DFT results

orthorhombic Al4Cu2Ir [#65], at 6 GPa by HSE => density of electronic states g(E) within roughly 0.2 eV on either side of the Fermi level 0.190 states/eV per atom
monoclinic Ni5PtCoPd3 [#6], +1.5% biaxial strain in the (001) plane by GGA-PBEsol => density of electronic states g(E) within roughly 0.2 eV on either side of the Fermi level 1.453 states/eV per atom, spin polarization near the Fermi level -67.40 %, maximum local spin moment 1.897 μB, strain-induced change in total energy 5.723 meV atom⁻¹, average in-plane stress (tensile positive) 4.821 GPa
cubic Pu4As3P [#221], +1% biaxial strain in the (001) plane by HSE (remark: doubtful: the cells may be in different spin or electronic states, so their differences needn't come from the stated change) => density of electronic states g(E) within roughly 0.2 eV on either side of the Fermi level 0.624 states/eV per atom, spin polarization near the Fermi level 93.43 %, maximum local spin moment 4.710 μB
CrB-type NbB [Cmcm], -1% uniaxial strain along [100] by DFT-LDA => density of electronic states g(E) within roughly 0.2 eV on either side of the Fermi level 0.245 states/eV per atom, mean Fermi speed 5.930 10⁵ m/s
monoclinic ZrTeS2 [#6] by r2SCAN+rVV10 => density of electronic states g(E) within roughly 0.2 eV on either side of the Fermi level 0.040 states/eV per atom
trigonal TiV2Si2C5 [#156], +1% biaxial strain in the (0001) plane by rSCAN (remark: doubtful: the average over energy may be far from the value at the Fermi level itself, and can even change the other way) => density of electronic states g(E) within roughly 0.2 eV on either side of the Fermi level 0.415 states/eV per atom
monoclinic Ni2GeSi [#11], -1% biaxial strain in the (001) plane by GGA-PBEsol => density of electronic states g(E) within roughly 0.2 eV on either side of the Fermi level 0.279 states/eV per atom, strain-induced change in total energy 2.342 meV atom⁻¹, average in-plane stress (tensile positive) -2.936 GPa
cubic PbCoIrMn [#216] by LDA (VWN) => density of electronic states g(E) within roughly 0.2 eV on either side of the Fermi level 0.334 states/eV per atom, mean Fermi speed 5.413 10⁵ m/s, spin polarization near the Fermi level 69.96 %, maximum local spin moment 3.434 μB
cubic Cu5Ti [#216], +0.5% uniaxial strain along [110] by HISS => density of electronic states g(E) within roughly 0.2 eV on either side of the Fermi level 0.452 states/eV per atom, strain-induced change in total energy 0.176 meV atom⁻¹, applied uniaxial stress (σ > 0 for tension) 0.883 GPa
rhombohedral AlTi2C [#160], on the lattice of Ti2GaC by N12 => density of electronic states g(E) within roughly 0.2 eV on either side of the Fermi level 0.357 states/eV per atom, mean Fermi speed 3.983 10⁵ m/s
monoclinic Ni2Pt3Co2 [#8] by GGA-PBEsol => density of electronic states g(E) within roughly 0.2 eV on either side of the Fermi level 1.234 states/eV per atom, spin polarization near the Fermi level -54.32 %, maximum local spin moment 1.871 μB
hexagonal AlGaSb2 [#186] by mTASK (remark: doubtful) => density of electronic states g(E) within roughly 0.2 eV on either side of the Fermi level 0.135 states/eV per atom
monoclinic InHf2Te4 [#10], +3% uniaxial strain along [010] by HSE => density of electronic states g(E) within roughly 0.2 eV on either side of the Fermi level 0.329 states/eV per atom, strain-induced change in total energy 5.429 meV atom⁻¹, applied uniaxial stress (σ > 0 for tension) 1.704 GPa
hexagonal Zr4O2SbS [#187] by HISS => density of electronic states g(E) within roughly 0.2 eV on either side of the Fermi level 0.375 states/eV per atom
hexagonal GaNiTa [#189], +2% biaxial strain in the (0001) plane by DFT-LDA => density of electronic states g(E) within roughly 0.2 eV on either side of the Fermi level 0.546 states/eV per atom
orthorhombic Sn3NiRu2 [#65], on the lattice of Fe2NiSn3 by HSE => density of electronic states g(E) within roughly 0.2 eV on either side of the Fermi level 0.312 states/eV per atom, maximum local spin moment 0.944 μB
monoclinic InB3NP3 [#6], at 12 GPa by GFN1-xTB (tight binding) => density of electronic states g(E) within roughly 0.2 eV on either side of the Fermi level 0.177 states/eV per atom
tetragonal ZnPd2Au5 [#139] by GGA-PBEsol => density of electronic states g(E) within roughly 0.2 eV on either side of the Fermi level 0.385 states/eV per atom
Ti3Co5 [Cmmm], +0.5% uniaxial strain along [001] by BEEF-vdW => density of electronic states g(E) within roughly 0.2 eV on either side of the Fermi level 0.618 states/eV per atom, spin polarization near the Fermi level -18.60 %, maximum local spin moment 0.607 μB
NaAc2FeSe6 [Fm-3m] by PBEsol+SOC => density of electronic states g(E) within roughly 0.2 eV on either side of the Fermi level 0.794 states/eV per atom, maximum local spin moment 1.934 μB, maximum absolute local orbital moment 0.091 μB
monoclinic Al2Zr6PN [#12] by HSE => density of electronic states g(E) within roughly 0.2 eV on either side of the Fermi level 0.442 states/eV per atom
tetragonal PdCoTi4 [#123] by r2SCAN+SOC => density of electronic states g(E) within roughly 0.2 eV on either side of the Fermi level 0.665 states/eV per atom, maximum local spin moment 1.222 μB, maximum absolute local orbital moment 0.037 μB
tetragonal Al2PdRhFe2Ti2 [#115] by AM05 (remark: doubtful) => density of electronic states g(E) within roughly 0.2 eV on either side of the Fermi level 0.533 states/eV per atom
tetragonal PbFe2Mn4As [#115] by r²SCAN => density of electronic states g(E) within roughly 0.2 eV on either side of the Fermi level 0.688 states/eV per atom, spin polarization near the Fermi level -12.34 %, maximum local spin moment 3.268 μB
monoclinic Ta2PdTe5Se [#8] by HSE => density of electronic states g(E) within roughly 0.2 eV on either side of the Fermi level 0.138 states/eV per atom
hexagonal Pb3Au2 [#194], +1% biaxial strain in the (0001) plane, other dimensions held by DFT-LDA => density of electronic states g(E) within roughly 0.2 eV on either side of the Fermi level 0.507 states/eV per atom
rhombohedral PtSr2Ge [#160] by TM (remark: doubtful: the cell isn't fully relaxed) => density of electronic states g(E) within roughly 0.2 eV on either side of the Fermi level 0.737 states/eV per atom, mean Fermi speed 3.163 10⁵ m/s
D022 tantalum trialuminide by r²SCAN => density of electronic states g(E) within roughly 0.2 eV on either side of the Fermi level 0.150 states/eV per atom, mean Fermi speed 3.329 10⁵ m/s
rhombohedral Pb3BeTe3S [#160], on the lattice of BeHg3Te3S by TASK => density of electronic states g(E) within roughly 0.2 eV on either side of the Fermi level 0.094 states/eV per atom
Mn4FeIr3 [I4/mmm] by HSE => density of electronic states g(E) within roughly 0.2 eV on either side of the Fermi level 0.600 states/eV per atom, spin polarization near the Fermi level 47.86 %, maximum local spin moment 3.712 μB
trigonal NbW2S5Te [#156] by r²SCAN => density of electronic states g(E) within roughly 0.2 eV on either side of the Fermi level 0.309 states/eV per atom
tetragonal CdAu3 [#139], on the lattice of Au3In by GGA-PBEsol => density of electronic states g(E) within roughly 0.2 eV on either side of the Fermi level 0.293 states/eV per atom, mean Fermi speed 12.83 10⁵ m/s